Calculated properties

Formula, Space group, Case, Method, Formation enthalpy [eV]
Hf4S3Se4Te, Pm, "neutral antisite selenium on the sulfur sublattice (site 3 of 3), 24-atom cell, from the pure elements", rVV10, 0.66
Pd7Rh, Fm-3m, "neutral interstitial boron atom, 32-atom cell, Rh-rich", MACE-MPA-0 (machine-learned potential), -0.96